Computed values

* Ta3O8 [Pmma]: r2SCAN magnetization M 0.1 μB/atom